At the r2SCAN molecular dynamics level, one impact of a neutral 25 eV C atom on bare Si(100), with buckled dimers (p(2×2)) (incident along the normal, on a line that passes 1.79 Å from Si at the top and 0.84 Å from Si 1.4 Å below the top, slab at 0 K) (remark: one trajectory, not a mean) shows a maximum depth d_max of C below the topmost host atom (negative above it) of 3.71 Å, a closest approach d_min of the incident particle to any Si atom of 1.21 Å and a maximum Si recoil energy in the slab of 9.96 eV.